LDA on r2SCAN+rVV10 geometries predicts that (111)-oriented polar orthorhombic Hf0.5Zr0.5O2 (space group Pca2_1) between short-circuited (0001)-oriented ruthenium electrodes (6 cation planes thick, ordered alloy, hcp Ru strained to fit the film, abrupt single-domain model, polarization counted from cubic fluorite, with Y in place of all the outermost cations and 1/2 O removed for each outermost cation at its top interface) (remark: not checked against measurements) has a polarisation-induced change in mean electron barrier Δφn (both interfaces, up state minus down state) of -0.33 eV and an energy asymmetry between the polar states, E(Pup) − E(P_down) of -0.16 J m⁻².
LC-ωPBE-D3(BJ)/SMD//B3LYP-D4 predicts that Si–O bond cleavage in Si(OH)3-OGe(OH)3 (a cluster model of SiGe oxide) by HF in aqueous solution (3 extra explicit H2O, [etchant] = 1 M, associative pathway) (remark: this method missed its lab check) has a ΔGRC relative to isolated reactants (T = 25 °C) of 14.2 kJ mol⁻¹, a Gibbs energy of activation for TS1 measured from the separated reactants (Si-F formation and H transfer, 25 °C) of 51.2 kJ mol⁻¹, a Gibbs energy change from the separated reactants to the first intermediate (adduct) at 25 °C of 30.8 kJ mol⁻¹, a ΔG of TS2 vs. separated reactants (H transfer, 25 °C) of 30.2 kJ mol⁻¹, a Gibbs energy ΔG of the 2nd intermediate (addition complex) relative to the infinitely separated reactants at 25 °C of 27.7 kJ mol⁻¹ and a ΔG(TS3, Si–O cleavage) vs. separated reactants at 25 °C of 32.6 kJ mol⁻¹.
r2SCAN-D4//ωB97X-D3(BJ) gives the vapor-phase oxidative addition (OA) step W(CO)5 + Si2H6 → W(SiH3)2(CO)5 (remark: the same calculation in ωB97M-V missed its lab check on transition metals' reaction enthalpies; the bond is only partly broken in the product) an enthalpy change from reactants to products at 298 K of -72.3 kJ mol⁻¹.
HISS predicts that missing oxygen atom in amorphous In-Ga-Zn oxide with In, Ga and Zn in the atomic ratio 1:3:6 (average over samples, Fermi energy at the conduction band bottom, with respect to ½O2) (remark: a learned potential made the glass; not checked against measurements) has a ΔEf(min) + ΔEm(long-range) for charge state +2 of 5.24 eV.
hybrid DFT (HSE06) gives a N dopant on an O site (N_O) in tetragonal rutile tin(IV) oxide (charge +3, spin 1, about C1 symmetry, nucleus: N with 1 O at 1.27 Å and 1 Sn at 2.22 Å, part of the defect and with the most spin) (remark: this charge is never the stable one) a ¹⁴N isotropic hyperfine coupling constant of 29.2 MHz, a dipolar hyperfine coupling T of ¹⁴N (A∥ = A_iso + 2T) of -18.3 MHz, a ¹⁴N quadrupole coupling constant e²qQ/h of 1.89 MHz, a η_EFG of 0.52, a Voronoi atomic spin population ρ of 1.255 electrons and a s-projected spin magnetization within the atom's PAW sphere of 0.036 electrons.
r2SCAN + transition-state theory gives amorphous indium gallium zinc oxide (In:Ga:Zn = 2:1:2 in atomic ratio) with interstitial hydrogen (161-atom cell, configuration 4) (remark: a learned potential made the glass; not checked against measurements) a H/D diffusivity ratio, DH/DD, at 100 °C of 1.6, a H/D diffusivity ratio, DH/DD, at 200 °C of 1.4, a H/D diffusivity ratio, DH/DD, at 300 °C of 1.3 and a H/D diffusivity ratio, DH/DD, at 400 °C of 1.3.
transition-state theory with Eckart tunneling on r2SCAN-D4//ωB97X-D3(BJ) gives the gas-phase protolysis Co(CH2CHCH2)(CO)3 + N2H4 → Co(NH2NH)(CO)3 + CH3CHCH2 (remark: the same calculation in ωB97M-V missed its lab check on rates) a common logarithm of the high-pressure limiting rate coefficient in cm³ molecule⁻¹ s⁻¹ at 100 °C of -24.6, a common logarithm of the high-pressure limiting rate coefficient in cm³ molecule⁻¹ s⁻¹ at 200 °C of -22.5, a common logarithm of the high-pressure limiting rate coefficient in cm³ molecule⁻¹ s⁻¹ at 300 °C of -21.1 and a common logarithm of the high-pressure limiting rate coefficient in cm³ molecule⁻¹ s⁻¹ at 400 °C of -20.0.
PBEsol on r2SCAN geometries gives Mo interstitial in a-HfAl2O5 (midgap Fermi level) (remark: not checked against measurements; a learned potential made the glass; a higher charge may be more stable) a minimum-energy charge state q of 3 e.